Simulation summary

Compound & Symmetry & Theory & Result \\
\hline
La1 Pd10 Sr1 & #47 & r2SCAN & unscreened Drude plasma energy 4.15 eV; smallest principal Drude plasma energy ħω_p 3.34 eV; lowest plasmon energy 7.79 eV; plasmonic FOM (−Re ε/Im ε) at 633 nm 0.23; total solar absorptance of an opaque surface 38 %; visible light transmittance of a 10 nm film 24 % \\
NbNiRhGa & I-4m2 & r2SCAN & mean Bader atomic volume of niobium 13.0 Å^3; mean Bader atomic volume of nickel 12.7 Å^3; mean Bader atomic volume of rhodium 17.5 Å^3; mean Bader atomic volume of gallium 13.1 Å^3 \\